DFT results

Task: estimate the PBE result for Cd substituting for Cu in NiCuAl2 in P4/mmm (1 in 8).
Answer: density of states within about 0.4 eV of the Fermi energy 0.228 states/eV per atom

Task: estimate the PBEsol result for Se substituting for S (3-fold site) in Mo6SnS8 in R-3 (6.25% Se) (remark: doubtful).
Answer: density of states within about 0.4 eV of the Fermi energy 0.471 states/eV per atom

Q: What does PBE give for Cu2AlSn in P-6m2 (remark: doubtful)?
A: The density of states within about 0.4 eV of the Fermi energy is 0.329 states/eV per atom.

Q: What does r²SCAN give for Re on the W site (ReW) (site 1 of 2) in C4 Cr1 Mo1 W2 in Pmm2, No. 25 (Re doping level: 12.5%)?
A: The density of states within about 0.4 eV of the Fermi energy is 0.202 states/eV per atom.

Task: estimate the r²SCAN result for C2 Hf1 Nb1 in P4/mmm, No. 123.
Answer: density of states within about 0.4 eV of the Fermi energy 0.260 states/eV per atom

Q: What does PBE give for P on the C site (PC) in C1 Hf2 N1 in R-3m, No. 166 (P doping level: 25%)?
A: The density of states within about 0.4 eV of the Fermi energy is 0.252 states/eV per atom.

Task: estimate the r²SCAN result for O on the C site (OC) in C2 Nb1 Ta1 in R-3m, No. 166 (1 in every 14 substituted).
Answer: density of states within about 0.4 eV of the Fermi energy 0.336 states/eV per atom

Q: What does r2SCAN+D3(BJ) give for neutral antisite Cu on the P sublattice (CuP) in Ca1 Cu1 P1 in P63/mmc, No. 194 (calculated in a cell of 24 atoms)?
A: The density of states within about 0.4 eV of the Fermi energy is 0.216 states/eV per atom.

Task: estimate the PBEsol result for Hf2 Nb1 O8 Ti1 in Pmmm, No. 47 (remark: doubtful).
Answer: density of states within about 0.4 eV of the Fermi energy 0.287 states/eV per atom and spin polarisation in the vicinity of the Fermi level 23.88 %

Task: estimate the revPBE result for Ba1 O6 Sb1 Sr1 V1 in Pm, No. 6.
Answer: density of states within about 0.4 eV of the Fermi energy 0.155 states/eV per atom, spin polarisation in the vicinity of the Fermi level 67.71 % and largest local magnetic moment (spin contribution) 0.668 μB

Q: What does r2SCAN+D3(BJ) give for Bi on the Te site (BiTe) (site 2 of 2) in S1 Sn1 Te1 in P3m1, No. 156 (1 in every 8 substituted)?
A: The density of states within about 0.4 eV of the Fermi energy is 0.387 states/eV per atom.

Task: estimate the r2SCAN+rVV10 result for Ba3 Bi1 Ga1 O2 Sr3 in P-4m2, No. 115.
Answer: density of states within about 0.4 eV of the Fermi energy 0.231 states/eV per atom